Calculated properties

CsLu(SeO4)2 (P-3) was studied in DFT (r2SCAN), where its bulk modulus equals 16 GPa.
Within DFT (r2SCAN), Sc2RhCuAl4 (Amm2) is found to have a bulk modulus of 112 GPa.